DFT results

Ba2OTe (space group P4/nmm), at 600 K / r²SCAN+rVV10 / median v$_{g}$ of heat-carrying phonons along the κ$_{max}$ direction: 1.4 km/s / median lifetime of heat-carrying phonons along the direction of highest thermal conductivity: 4.1 ps
gallium iridium sulfide (GaIrS$_{3}$) (space group P2$_{1}$/m), at T = 300 K / r²SCAN+rVV10 / median v$_{g}$ of heat-carrying phonons along the κ$_{max}$ direction: 2.4 km/s / median lifetime of heat-carrying phonons along the direction of highest thermal conductivity: 31 ps
strontium iron scandium oxide (Sr$_{3}$FeScO$_{6}$) (space group R$\bar{3}$c), at T = 600 K / r²SCAN+U / median v$_{g}$ of heat-carrying phonons along the direction of lowest κ: 2.6 km/s / median phonon scattering time for heat-carrying modes in the direction of poorest heat conduction: 3.9 ps
CuMnLa$_{2}$As$_{2}$O$_{2}$ (space group P$\bar{4}$m2), at T = 300 K / DFT-r2SCAN / median v$_{g}$ of heat-carrying phonons along the κ$_{max}$ direction: 1.8 km/s / median lifetime of heat-carrying phonons along the direction of highest thermal conductivity: 10 ps
chromium vanadium sulfide (CrV$_{2}$S$_{6}$) (space group P2/c), at T = 300 K / r²SCAN+rVV10 / median v$_{g}$ of heat-carrying phonons along the κ$_{max}$ direction: 2.5 km/s / median lifetime of heat-carrying phonons along the direction of highest thermal conductivity: 12 ps
calcium molybdenum oxide (CaMo$_{2}$O$_{4}$) (space group Pmmn), at T = 600 K / r²SCAN+U / median v$_{g}$ of heat-carrying phonons along the direction of lowest κ: 2.4 km/s / median phonon scattering time for heat-carrying modes in the direction of poorest heat conduction: 6.4 ps
Cu$_{2}$Na$_{2}$TeO$_{6}$ (space group C2/m), at T = 300 K / DFT-r2SCAN / median v$_{g}$ of heat-carrying phonons along the κ$_{max}$ direction: 3.1 km/s / median lifetime of heat-carrying phonons along the direction of highest thermal conductivity: 7.6 ps
LiKSi$_{2}$O$_{5}$ (space group P2$_{1}$), at T = 300 K / DFT-r2SCAN / median v$_{g}$ of heat-carrying phonons along the κ$_{max}$ direction: 2.2 km/s / median lifetime of heat-carrying phonons along the direction of highest thermal conductivity: 1.5 ps
CaLuO$_{4}$B (space group Pnma), at T = 300 K / DFT-r2SCAN / median v$_{g}$ of heat-carrying phonons along the direction of lowest κ: 2.1 km/s / median phonon scattering time for heat-carrying modes in the direction of poorest heat conduction: 7.3 ps
cesium palladium telluride (Cs$_{2}$Pd$_{3}$Te$_{4}$) (space group Fmmm), at T = 300 K / r²SCAN+rVV10 / median v$_{g}$ of heat-carrying phonons along the direction of lowest κ: 0.67 km/s / median phonon scattering time for heat-carrying modes in the direction of poorest heat conduction: 16 ps
Ni$_{2}$P$_{2}$Se$_{3}$S$_{3}$ (space group P1), at T = 300 K / r²SCAN+rVV10 / median v$_{g}$ of heat-carrying phonons along the κ$_{max}$ direction: 2.9 km/s / median lifetime of heat-carrying phonons along the direction of highest thermal conductivity: 21 ps
SbTeI (space group C2/m), at T = 600 K / r²SCAN+rVV10 / median v$_{g}$ of heat-carrying phonons along the κ$_{max}$ direction: 1.2 km/s / median lifetime of heat-carrying phonons along the direction of highest thermal conductivity: 3.6 ps